Calculated properties

When GaAl$_4$P$_5$ (I$\bar{4}$, tetragonal) is calculated with PBEsol, the bulk modulus is 87 GPa. We ran PBEsol on Pt2P3N (P21) and found that its bulk modulus is 198 GPa.